{"formula": "ordered Cs0.25K0.25Na0.5MgBi", "sg": "I4mm", "xc": "HSE", "calculated bandgap energy [eV]": 0.7}
{"formula": "MnSc2Mg2S6", "case": "(110)-oriented slab, about 10 Å thick (on the ordered crystal's own axes), with O for the outermost S", "xc": "HISS", "calculated bandgap energy [eV]": 3.0}